Ge dangling bond (backed by three O) with added O near the interface of GeO2 on Ge(001), 3.6 Å into the a-GeO$_2$ from interface 2; HISS (remark: one site in one model; a nearby site is lower; a lower state of another sort isn't counted; the site was built around H, so may be tight; a lower structure may be missing; the passivant also bonds to other atoms; its rebonding leaves an atom further out short of a bond; not checked against measurements); O binding energy at fixed charge state q = 0 (free-atom reference, positive = bound) 5.08 eV; O detachment energy to a free atom (electron chemical potential at Ge midgap, positive if bound) 5.08 eV
Si dangling bond (backed by two Si and one O) with added O near the interface of HfO2/SiO2 on Si(001), interface 1 (SiO$_2$ on the upper Si(001) face), 0.6 Å into the Si; HISS (remark: one site in one model; the site was built around H, so may be tight; a lower structure may be missing; the passivant also bonds to other atoms; not checked against measurements); O binding energy at fixed charge state q = -1 (free-atom reference, positive = bound) 6.77 eV; O binding energy with respect to the isolated atom, Fermi energy at the conduction-band edge of Si (positive if binding is favourable) 6.49 eV
a regular As-As bond with added O near the interface of Al2O3 on As-terminated In0.5Ga0.5As(001), 1.2 Å into the In0.5Ga0.5As from interface 1, the upper As-terminated (001) face of In0.5Ga0.5As against Al2O3; DFT (r2SCAN) (remark: one site in one model; not checked against measurements); O binding energy at fixed charge state q = +1 (free-atom reference, positive = bound) 5.39 eV